Calculated properties

Calculations on trigonal MoV$_{5}$ (P$\bar{3}$m1) with HSE06 (remark: doubtful: it relaxed to a cell whose proportions differ from the given one's by over 8%) yield a calculated band gap of 0.00 eV.